First-principles data

Compound  Case  Theory  Remark  Average length of the stretching bonds [Å]
amorphous SiO2 with 4.1 OH per nm²  band of the antisymmetric Si-C stretch of CH3 bonded to Si (mixed with the rock of CH3 bonded to Si; skeletal bend at Si bonded to two C, N and O; one mode per cell) at the reacting site after the step O-H* + SiMe3(NC4H8) → O-SiMe2(NC4H8)* + CH4, 1.5 nm² cell  rev-vdW-DF2  one small patch, and a learned potential made the glass; the product may have lower forms  1.862